DFT results

InGaZnO4 in P2/m, no. 10, Ga–vacancy defect pair (Ga_Zn–V_Zn), -1 charge state, Ga and Zn arranged in ordered rows / r²SCAN / QTAIM charge of a single O atom 1.4 Å away from the defect centre -1.27 e / QTAIM charge of a single O atom 1.6 Å away from the defect centre -1.29 e / QTAIM charge of a single Ga atom 1.6 Å away from the defect centre 1.94 e / average partial charge from Bader analysis of 4 oxygen atoms 2.8 Å away from the defect center -1.29 e / average partial charge from Bader analysis of 4 gallium atoms 2.8 Å away from the defect center 1.92 e / O QTAIM charge (single atom, 3.4 Å from the defect centre, lower-valued of 2 site types there) -1.29 e
amorphous mixed oxide of indium, gallium and zinc in the atomic proportions 5:1:6, O atom (neighbours Zn at 1.94 Å (which has 4 O), Zn at 2.01 Å (5 O), Zn at 2.04 Å (4 O), In at 2.05 Å (4 O)), defect-free, melt-quenched sample 4 / r2SCAN ΔSCF (remark: not checked against measurements; a learned potential made the glass) / oxygen 1s core-level binding energy minus its mean value in the film without defects 0.27 eV
hydroxylated m-HfO2(-111) with terminal and bridging OH coverages of 2.3 and 2.3 nm⁻², C atom (bonded to 3 H and C) of intact adsorbed EtOH, coverage 0.76 × 10¹⁴ cm⁻² / HSE06 ΔSCF on r2SCAN+rVV10 geometries (remark: its lab check passed, but had no case like this) / E_B(C 1s) (adsorbate-free surface E_vac = 0, calibrated to one experimental line) 290.39 eV
amorphous In-Ga oxide (In:Ga = 1:1), H atom (neighbours In at 1.78 Å (which has 4 O); nearest O at 2.69 and 2.78 Å) at an O vacancy holding two H (charge 0; as two H on metals; the missing O was bonded to 2 In and 1 Ga; nearest metals Ga at 1.9 Å, In at 2.1 Å, In at 2.2 Å, Ga at 3.6 Å and In at 3.7 Å) / r²SCAN (remark: such values missed their lab check, which had only other elements; a learned potential made the glass) / ²H NMR quadrupolar coupling parameter C_Q 0.050 MHz / η_Q 0.04
Co in P6_3/mmc, no. 194, cleavage along a (0001) plane doped with As at Co sites, As areal density 4.78 nm⁻², i.e. 1 per 4 in-plane primitive cells, uncharged cell, interlayer spacing 1.98 Å at the cut / r2SCAN+rVV10 on rescaled PBEsol geometries (remark: the same calculation in PBEsol missed its lab check) / change in relaxed work of separation per As atom (bulk-to-surface segregation energy, negative if embrittling) -1.56 eV / relative shift of the relaxed separation work from the pure-crystal value -23.3 %
cyclo[CH2CH2CHCHCH] adsorbed on Mo/N-terminated β-Mo2N(001) / rev-vdW-DF2 (remark: this method missed its lab check) / formation energy relative to CH4(g) and H2(g) 3.15 eV
ZB AlN containing 4.17% indium (cation basis), 0 GPa, Al46In2N48 quasirandom supercell, single configuration / GGA-PBEsol (remark: not checked against measurements) / cell length a 4.401 Å
hydroxylated (101) face of α-cristobalite SiO2 with 4.9 OH nm⁻² present as single silanols, band of the bend of OH bonded to Hf and Si (one mode per cell) at the reacting site after the step Hf-O-H* + ZrCl4 → Hf-O-ZrCl3* + HCl (earlier: HfCl4 binds at O-H and loses Cl as HCl, then H2O replaces the grafted group's Cl with OH, releasing HCl (three times)), cell area 1.6 nm² / GGA-PBEsol (remark: not checked against measurements; the product may have lower forms; rough, from few k-points) / integrated IR absorption intensity per cell, summed over both in-plane polarisations 110 km/mol
reaction Co(tmeda)Cl2* → Co(CH3N(CH3)CH2CHN(CH3)CH3)Cl2* + H* on Si-terminated CoSi2(111), tmeda: tetramethylethylenediamine / harmonic transition-state theory on r2SCAN+rVV10//rev-vdW-DF2 (remark: the same calculation in rev-vdW-DF2 missed its lab check on barriers; a bond is so stretched that an adsorbate may be little more than its pieces; the path may rise further; the barrier may be too low, as DFT didn't follow the whole path; only an estimate, as no saddle converged) / log10 of the reverse reaction rate per site in s⁻¹ at unit coverages and 300 °C -5.8
the Si vacancy on Rh/Si-terminated MnP-type RhSi(101), top atoms shifted to the lowest form found in the cut's own cell / RPBE (remark: the same calculation in r2SCAN missed its lab check on pure metals' adatoms) / migration energy along [010] 0.51 eV / sum of formation and migration energies for diffusion along [010], stoichiometric composition at 300 °C 1.27 eV
amorphous In-Ga-Zn oxide (In:Ga:Zn = 1:3:6), O atom (bonded to 2 In and 1 Zn at 1.90 to 2.08 Å), defect-free, quenched sample 1 / r²SCAN (remark: such values missed their lab check; a learned potential made the glass; the sign means little, as η is near 1) / ¹⁷O NMR quadrupolar coupling parameter C_Q 4.59 MHz / η_Q 0.90
appearance of O⁺ from gaseous WOCl4 under electron impact (co-products: WCl4 + 2 e⁻) / B2GP-PLYP-D3(BJ)//ωB97X-D3(BJ) (remark: not checked against measurements) / thermochemical onset at 0 K 20.04 eV